Calculated properties

AgAuS2 (space group No. 12) / r²SCAN+D3(BJ) / volume: 20.0 Å³/atom
ScPtNiCu (space group No. 47) / DFT-HSE06 / volume: 14.1 Å³/atom